ScMoB2 (Pnma) was studied in PBEsol, Reuss's bound at 300 K, where its BR (300 K, PBEsol) equals 194.1 GPa.
Within r2SCAN, ThHg6 (P4/mmm, no. 123) is found to have a solar absorptance of a flat surface of 33 %, a plasmonic FOM (−Re ε/Im ε) at 250 nm of 0.74, a spectral reflectance at 250 nm of 52 %, a luminous transmittance in daylight (10 nm film) of 35 %, a polarised reflectance contrast ΔR at 250 nm of 8 points and a second-largest principal plasma energy ħω_p as a fraction of the largest of 0.85.
PdHg2 (Fm-3m, no. 225) was studied in PBEsol, where its crystallographic density Dx equals 13.11 g/cm³ and its Fermi-level density of states equals 0.34 per eV per atom.
Within HSE06, Cs2SF6 (P-3m1) is found to have a calculated bandgap of 4.95 eV.
LaAgTa2O7 (I-4m2, no. 119) was studied in r2SCAN, where its enthalpy of formation equals -2.88 eV/atom.
W4Cr (I4/m, no. 87) was studied in r2SCAN, where its atomic volume equals 15.1 Å³ per atom.
Li2BaGeSe4 (I-42m) was studied in r2SCAN, where its magnetization M equals 0.00 μB/atom.
Within linear response in PBEsol, Mg2Ir3Ge (Cmmm, no. 65) is found to have a dimensionless e-ph coupling constant of 0.09.